When the reaction Ir(CH2CHCHCH2)(Cp)* → Ir(CH2CHCHCH2)* + (Cp)* on Ir(111) precovered with 1.9 (Cp) per nm² (1.61 nm² cell) is calculated with harmonic transition-state theory on r2SCAN+rVV10//rev-vdW-DF2 (remark: the same calculation in rev-vdW-DF2 missed its lab check on clean surfaces' barriers; the layer has a lower arrangement that the search missed; any barrier to entering the layer is left out; DFT didn't follow the whole path; may be too fast, as any rise to the separated fragments isn't counted), the log10 of the probability of reaction per impinging gas molecule at 300 °C, provided the layer does not block it is -4.0.